FeNiB [Ima2] (at 4 GPa) was studied in DFT-LDA, where its DOS within ~0.2 eV of EF equals 0.842 states/eV per atom, its spin polarization near the Fermi level equals -33.63 % and its maximum spin magnetic moment on a single atom equals 1.524 μB. CoPtB [Ima2, no. 46] was studied in DFT (r2SCAN), where its DOS within ~0.2 eV of EF equals 0.563 states/eV per atom, its spin polarization near the Fermi level equals -49.55 % and its maximum spin magnetic moment on a single atom equals 1.518 μB. Within DFT (PBE), Ti7V [P-6m2] (+2% biaxial strain in the (0001) plane) is found to have a DOS within ~0.2 eV of EF of 1.356 states/eV per atom. Within PBE+D3(BJ), GaAlNBi [Pmm2, no. 25] is found to have a DOS within ~0.2 eV of EF of 0.353 states/eV per atom. SnTaMoSe6 [P3m1, no. 156] was studied in rev-vdW-DF2, where its DOS within ~0.2 eV of EF equals 0.397 states/eV per atom. Ir2Pd [I4/mmm, no. 139] (-4.5% [001] uniaxial strain) was studied in SCAN, where its DOS within ~0.2 eV of EF equals 0.979 states/eV per atom, its strain energy per atom equals 26.95 meV/atom and its stress along the uniaxial loading direction (positive for tension) equals -14.02 GPa. TiNbRu4Al2 [P4/mmm, no. 123] ((001) plane strained biaxially by +2%) was studied in WC, where its DOS within ~0.2 eV of EF equals 0.627 states/eV per atom, its strain energy per atom equals 13.82 meV/atom and its average of the two in-plane principal stresses (tension taken as positive) equals 7.791 GPa. Within DFT (PBEsol), TiMoN2 [P-6m2] (-3% biaxial strain in the (10-10) plane, other dimensions held) is found to have a DOS within ~0.2 eV of EF of 0.369 states/eV per atom, a Fermi-surface average of vF of 2.304 10⁵ m/s, a strain energy per atom of 50.89 meV/atom and an average of the two in-plane principal stresses (tension taken as positive) of -29.05 GPa. epsilon-Ag3Sn was studied in PBE+D3(BJ) (remark: doubtful: the k-mesh, or the interpolation on it, may be too coarse), where its DOS within ~0.2 eV of EF equals 0.255 states/eV per atom. Within DFT-LDA, MnZn [Pm-3m, no. 221] is found to have a DOS within ~0.2 eV of EF of 0.652 states/eV per atom, a Fermi-surface average of vF of 2.696 10⁵ m/s, a spin polarization near the Fermi level of -58.36 %, a polycrystalline shear modulus in the Voigt-Reuss-Hill approximation of 47.23 GPa, a Young's modulus (Voigt–Reuss–Hill average) of 129.0 GPa and a second-order elastic constant C11 of 167.2 GPa. Within RPBE, HfTi3Si4 [Pmmm, no. 47] is found to have a DOS within ~0.2 eV of EF of 0.515 states/eV per atom. hexagonal TiB2 was studied in RPBE, where its DOS within ~0.2 eV of EF equals 0.133 states/eV per atom.